{"formula": "C on O's site near the interface of amorphous HfO2 on amorphous InGaZn4O7", "case": "0.2 Å into the amorphous HfO2 from interface 1", "xc": "TASK", "remark": "one site in one model; includes a wider rearrangement of the stack; the same calculation in HSE06 missed its lab check", "(+4/0) charge transition level above the VBM of amorphous InGaZn₄O₇ [eV]": 2.20}
{"formula": "H/4H-SiC(0001) at a coverage of one H on every surface Si site", "case": "etch step (*C)3Si• + IF5(g) → (*C)3SiF + IF4(g) (the dangling bond taking F from IF5), 0.98 nm² surface cell", "xc": "r2SCAN+rVV10", "remark": "on the hexagonally stacked one of this polytype's two terraces", "new Si-F bond length in the product [Å]": 1.61}
{"formula": "amorphous HfOF₂", "case": "reaction Hf(C2H5)* + F* + Zn(C2H5)2(g) → Hf(C2H5)2* + ZnF(C2H5)(g) at a top Hf atom (originally bonded to 6 F), 1.39 nm² surface cell", "xc": "HSE06-D3(BJ)//r2SCAN+rVV10", "remark": "not checked against measurements; a state may be metastable; one site of one small amorphous model", "reaction energy for uptake of the ligand [eV]": 0.91}
{"formula": "Al(CH₃)₃ on O-precovered Mo(110) (6.2 O/nm²)", "case": "surface cell area 1.12 nm²", "xc": "optB88-vdW//rev-vdW-DF2", "remark": "the same calculation in rev-vdW-DF2 missed its lab check on clean surfaces; an adsorbed state may be short-lived", "adsorption energy E_ads (negative = bound) [eV]": -1.28, "ΔE_ads relative to the clean surface (positive = weaker adsorption) [eV]": 0.49}
{"formula": "bare NiSi(010), in the setting Pnma, whose b is the shortest axis", "case": "Cl atom (bonded to P) of intact adsorbed PCl3, coverage 0.89 per nm²", "xc": "PBEsol ΔSCF on r2SCAN+rVV10 geometries", "remark": "its lab check passed, but had no case like this; the thin slab distorts; the surface is metastable, as it has a lower form; at best metastable, as a reacted form is lower", "Cl 2p3/2 binding energy (referenced to the Fermi level, calibrated to one measured line) [eV]": 198.68}
{"formula": "amorphous oxide with a metal composition of In:Ga:Zn = 2:3:1", "case": "Ga atom (bonded to 4 O; 3.95 Å from the defect) at interstitial H (charge -1; as H on metal; nearest metals Zn at 1.6 Å, Ga at 1.7 Å, Ga at 3.2 Å, Ga at 3.5 Å and Zn at 3.6 Å)", "xc": "LAK on r2SCAN geometries", "remark": "such values missed their lab check; a learned potential made the glass; usually not the lowest form at this charge", "gallium-71 quadrupolar coupling C_Q [MHz]": 17.6}
{"formula": "dissociation of adsorbed AlClI into AlCl* and I* on Al-terminated NiAl(100)", "xc": "RPBE//rev-vdW-DF2", "remark": "the saddle is mainly another motion than the bond's breaking", "intrinsic activation energy of the surface step, from the adsorbed reactant [eV]": 0.02}
{"formula": "c-Ge (Fd-3m) at a substitutional V doping level of 6.8×10²⁰ cm⁻³ (atomic fraction 1.56%)", "case": "periodic dopants in the neutral charge state, undoped r2SCAN lattice vectors, spin-orbit effects omitted, bottom of the conduction band taken at L", "xc": "TASK on r2SCAN geometries", "remark": "not checked against measurements", "ε_v − ε_F [eV]": 0.249, "energy difference between the conduction band edge and the Fermi level (E_c − E_F) [eV]": 1.218}
{"formula": "β-phase Si₃N₄(0001) with F and NH densities of 6.0 and 6.0 per nm²", "case": "surface Si atom (bonded to 3 N, and to C of the adsorbate; 1.2 Å below the adsorbate-free surface's top heavy atom) beside reacted AlEt3 (split into C4H10AlF (with F from the slab, on F) and C2H5 (on Si)), adsorbed at an areal density of 0.67/nm²", "xc": "HSE06 ΔSCF on r2SCAN+rVV10 geometries", "remark": "its lab check passed, but had no case like this; other products may be lower", "Si 2p3/2 core-level binding energy (CLBE, from the surface's pre-adsorption vacuum level, aligned to one measured peak) [eV]": 106.46, "binding energy offset of the silicon 2p3/2 photoemission peak from the substrate's own peak [eV]": -0.39}
{"formula": "α-cristobalite SiO₂(101) with a single-silanol density of 4.9 nm⁻²", "case": "band of the Si-O stretch of OH bonded to Si (mixed with the motion of the slab's own bonds; the lower in wavenumber of 2 such; one mode per cell) at the reacting site before the step O-HfCl3* + N2H4 → O-HfCl2(NHNH2)* + HCl (earlier: HfCl4 binds at O-H and loses Cl as HCl), cell area 1.6 nm²", "xc": "rev-vdW-DF2", "remark": "not checked against measurements", "infrared intensity per cell for polarization perpendicular to the surface [km/mol]": 41}
{"formula": "Cu", "sg": "Fm3̄m, no. 225", "case": "Al-Mo complex formed by replacing two Cu atoms with one Al and one Mo, cell with 108 lattice sites, actual separation 2.64 Å, nominal site separation 2.53 Å, 4 mutual host neighbours", "xc": "RPBE on rescaled r2SCAN geometries", "remark": "the same calculation in r2SCAN missed its lab check on indium's pairs in Cu and Ag", "pair binding energy (positive when binding is favorable) [eV]": 0.144}
{"formula": "the gas-phase protolysis AlH(CH3)2 + CH3C(O)OH → Al(CH3C(O)O)(CH3)2 + H2", "xc": "PW6B95-D3(BJ)//ωB97X-D3(BJ)", "ΔH of reaction at 298 K [kJ/mol]": -210.2}
{"formula": "Ti₂AlN", "sg": "P6₃/mmc, no. 194", "case": "manganese diffusion by exchange with a vacancy, replacing aluminum, with an aluminum-site vacancy as its partner", "xc": "RPBE on r2SCAN geometries", "remark": "not checked against measurements; activation energies built on it missed their lab check", "migration energy in the (001) plane [eV]": 0.71, "highest saddle-point energy for solute jumps, relative to the most stable solute–vacancy pair [eV]": 0.64}
{"formula": "Pd in place of one Ta atom in the top plane of the Ta(110) surface", "xc": "rev-vdW-DF2", "remark": "this method missed its lab check on pure metals", "substitution energy of Pd for Ta relative to bulk Pd and bulk Ta [eV]": -1.14, "E_seg (vs. equivalent site 4.6 Å deep, negative when this site is preferred) [eV]": -0.32}
{"formula": "added Ni atom in a-HfSiO₄", "case": "charge state +1, averaged over the lowest-energy site in each cell", "xc": "r2SCAN", "remark": "a learned potential made the glass", "QTAIM charge of Ni [e]": 0.76, "net spin moment [Bohr magnetons]": 1}
{"formula": "yttrium-doped ZrO₂, antipolar orthorhombic phase (Pbca), 12.5% of cation sites doped, 3.12% of oxygen sites vacant as compensation", "case": "epitaxially strained to the (111) plane of the polar phase at 0% biaxial strain, in its own lowest-energy orientation, single Zr₂₈Y₄O₆₂ SQS", "xc": "r2SCAN+rVV10", "remark": "not checked against measurements", "shortest pseudocubic lattice parameter [Å]": 5.085, "b_pc (a_pc ≤ b_pc ≤ c_pc) [Å]": 5.153, "long-axis lattice parameter of the pseudocubic cell [Å]": 5.257}
{"formula": "CF3C(O)CC(CF)O adsorbed on Al/Cu-terminated θ-CuAl2(101)", "xc": "RPBE//rev-vdW-DF2", "remark": "the same calculation in rev-vdW-DF2 missed its lab check", "formation energy ΔE_f with respect to gaseous H₂O, CH₄, HF and H₂ [eV]": 11.22}
{"formula": "luzonite-type Ga₃AlAs₄", "case": "niobium substituting for aluminum (Nb_Al), atomically ordered alloy", "xc": "r2SCAN with HSE06 band edges", "remark": "less sure for a partly filled d or f shell", "donor level (+/0) above E_v [eV]": 0.42, "donor level (+/0) below E_c [eV]": 1.25}
{"formula": "amorphous In-Ga-Zn oxide (In:Ga:Zn = 1:1:2)", "case": "O atom (bonded to 2 In and 2 Zn; 3.95 Å from the defect) at an O vacancy holding one H (charge -1; as H on metal; the missing O was bonded to 2 In and 2 Zn; nearest metals Zn at 1.7 Å, Zn at 2.0 Å, In at 2.1 Å, In at 2.1 Å and In at 3.1 Å)", "xc": "LAK on r2SCAN geometries", "remark": "such values missed their lab check; a learned potential made the glass; it may ionize in a larger cell; metals trap two of the electrons, and in HSE06 such forms are almost never as stable as charge +1; the sign means little, as η is near 1", "oxygen-17 quadrupolar coupling C_Q [MHz]": 2.32}
{"formula": "amorphous gallium-zinc oxide (1:1 Ga:Zn)", "case": "O atom (bonded to 2 Ga and 1 Zn; 3.68 Å from the defect) at interstitial H (charge -1; as a hydroxyl; nearest metals Ga at 2.5 Å, Zn at 2.6 Å, Zn at 2.8 Å, Zn at 2.8 Å and Ga at 3.1 Å)", "xc": "r2SCAN", "remark": "not checked against measurements; a learned potential made the glass; metals trap two of the electrons; includes a lasting rearrangement of the glass; without the cell's charged background, about 0.2 eV higher per unit of positive charge; with the core hole its sign may differ", "initial-state O 1s core-level shift (CLS) from the mean O binding energy in the defect-free film [eV]": 0.32, "defect-induced initial-state shift in the O 1s binding energy of the same atom [eV]": 0.08}
{"formula": "C/Ir(110) (single adatom)", "xc": "RPBE", "remark": "the same calculation in r2SCAN+rVV10 missed its lab check on barriers", "lowest-barrier direction's hop activation energy [eV]": 0.899}
{"formula": "acetylacetone (enol) adsorbed on Si(111), with one OH on each top Si atom", "case": "adsorbed as the whole molecule, 0.87 per square nanometre", "xc": "RPBE-D3//r2SCAN+rVV10", "remark": "not checked against measurements; an idealized termination", "adsorption energy (negative if bound) [eV]": -0.69}
{"formula": "gas-phase dissociative electron attachment e⁻ + SeMe(NiPr2) → SeMe + NiPr2⁻", "xc": "B2GP-PLYP-D3(BJ)//ωB97X-D3(BJ)", "remark": "not checked against measurements", "thermochemical threshold at 0 K [eV]": 1.23}
{"formula": "inward diffusion of H at the TiN(100) surface", "case": "H overlayer of areal density 9.8 nm⁻² (7 atoms per cell), most weakly held atom penetrating from its optimal site no more than 2.15 Å beneath the surface to its optimal site 2.15 to 4.3 Å beneath it, remainder left adsorbed", "xc": "BEEF-vdW on rescaled rev-vdW-DF2 geometries", "remark": "not checked against measurements; metastable, as a structure with two adatoms bonded lies lower; not the effective barrier, as the route passes a lower minimum that would trap the atom", "energy of the saddle point relative to the starting site, without zero-point energy [eV]": 1.58}
{"formula": "ZnO(0001) (wurtzite, hydroxylated, 5.6 bridging OH/nm²)", "case": "surface Zn atom (bonded to 3 O, and to Cl of the adsorbate; 1.3 Å below the adsorbate-free surface's top heavy atom) beside reacted SiH2Cl2 (split into ClH2Si (on O) and Cl (on Zn)), adsorbed at an areal density of 0.92/nm²", "xc": "HSE06 ΔSCF on r2SCAN+rVV10 geometries", "remark": "its lab check passed, but had no case like this; the slab has an unscreened polarization field; the slab's own field lowers the top's lines by roughly 0.2 eV against the substrate's; its calibration, in a metal, may not carry over; other products may be lower", "Zn 2p3/2 core-level binding energy (CLBE, from the surface's pre-adsorption vacuum level, aligned to one measured peak) [eV]": 1024.42}
{"formula": "aqueous cleavage of the Si-O bond of Si(OSiH3)2(SiH3)-OSiH3 (a cluster model of silicon's native oxide) by H3PO4", "case": "3 extra explicit H2O, [etchant] = 1 M, associative pathway", "xc": "ωB97M-V/SMD//B3LYP-D4", "remark": "this method missed its lab check; the change with temperature is unreliable", "largest free energy barrier at 80 °C measured from the reactants or any preceding minimum [kJ/mol]": 90.1, "log10(k_Eyring/s⁻¹) per bond at 80 °C with 1 mol/L etchant": -0.5, "largest free energy barrier at 160 °C measured from the reactants or any preceding minimum [kJ/mol]": 109.5, "log10(k_Eyring/s⁻¹) per bond at 160 °C with 1 mol/L etchant": -0.2}
{"formula": "V2AlC", "sg": "P63/mmc", "case": "MAX-phase structure, in tension along [10-10], other stresses relaxed", "xc": "PBEsol", "true tensile stress at 15% strain [GPa]": 29.3, "true tensile stress at 17.5% strain [GPa]": 30.5, "true tensile stress at 20% strain [GPa]": 31.3, "true tensile stress at 22.5% strain [GPa]": 32.0, "true tensile stress at 25% strain [GPa]": 32.2, "true tensile stress at 27.5% strain [GPa]": 32.2}
{"formula": "Rh", "sg": "Fm3̄m, no. 225", "case": "uniaxial tension along [111] superimposed on a constant hydrostatic pressure of 4 GPa, other stress components relaxed, stress and strain relative to the hydrostatic state", "xc": "PBEsol", "remark": "past the first instability in r2SCAN", "true tensile stress at 10% strain [GPa]": 36.8, "true tensile stress at 12.5% strain [GPa]": 41.0, "true tensile stress at 15% strain [GPa]": 43.8, "true tensile stress at 17.5% strain [GPa]": 45.5, "true tensile stress at 20% strain [GPa]": 46.4, "true tensile stress at 22.5% strain [GPa]": 46.5}
{"formula": "a 6-layer stack of BN in Ab Bc Ca Ab Bc Ab stacking", "case": "sites lettered from the bottom, anions in capitals", "xc": "rev-vdW-DF2 with spin-orbit coupling", "remark": "not checked against measurements", "calculated band gap E_g [eV]": 3.83}
{"formula": "C", "sg": "Fd3̄m, no. 227", "case": "sulfur–hydrogen complex (S_C–Hᵢ), charge +1, C3v symmetry, local vibrational mode: the highest of 2, mainly a stretch of S-H", "xc": "r2SCAN", "anharmonic fundamental wavenumber without mode coupling [cm⁻¹]": 3090, "anharmonic first-overtone frequency [cm⁻¹]": 6103, "anharmonically corrected fundamental band position after H-to-D exchange [cm⁻¹]": 2227, "ν(H)/ν(D) (anharmonic)": 1.387, "anharmonic frequency shift relative to the harmonic value [%]": -2.4}
{"formula": "wurtzite AlN", "sg": "P63mc", "case": "Li on Al's site next to Y on Al's site, charge -1, spin 1/2, about Cs symmetry, nucleus: N with 4 Al at 1.89 to 1.91 Å, 2.95 Å from the atom with the most spin, mean of 2 alike", "xc": "PBEsol on HSE06 geometries", "isotropic part of the nitrogen-14 hyperfine tensor [MHz]": 2.02, "nitrogen-14 anisotropic hyperfine parameter (A∥ − a)/2 [MHz]": 1.74, "¹⁴N quadrupole coupling constant e²qQ/h [MHz]": -0.16, "site spin magnetisation (Voronoi-cell integration) [electrons]": 0.032}
{"formula": "antipolar o-ZrO₂ (Pbca) doped with 3.12 cat.% Al and with H on 1.56% of the anion sites", "case": "no applied stress, one SQS realization with cell contents Zr₃₁AlO₆₃H", "xc": "HSE06 on r2SCAN+rVV10 geometries", "remark": "not checked against measurements", "calculated band gap E_g (counting any defect levels) [eV]": 5.32}